{"compound": "initially bare anatase TiO2(101), after adsorbing 1.7 HF per nm²", "system": "1.16 nm² cell", "method": "r2SCAN+rVV10", "remark": "from a provisional projection", "mean H-O ICOHP (added H bonded to 1 O) [eV]": -9.33, "mean H-O bond order ICOBI (added H bonded to 1 O)": 0.78}